At the PET-OMat-S (machine-learned potential) level, tetragonal Ta₃Ni₂ (space group I4/mmm, No. 139) shows a shear modulus (Hill average) of 42.69 GPa, a Young's modulus (Hill average) of 119.3 GPa, an elastic constant C11 of 223.9 GPa, an elastic constant C12 of 212.8 GPa, an elastic constant C13 of 153.4 GPa and an elastic constant C33 of 264.1 GPa.

At the PET-OMAD-S (machine-learned potential) level, tetragonal ZrRu₂SiGe (space group P4/mmm, No. 123) (1/1 superlattice) shows a shear modulus (Hill average) of 64.12 GPa, a Young's modulus (Hill average) of 172.0 GPa, a Poisson's ratio (Hill average) of 0.341, a longitudinal speed of sound in a polycrystal of 5.656 km/s, a transverse speed of sound in a polycrystal of 2.779 km/s and an elastic Debye temperature of 370.5 K.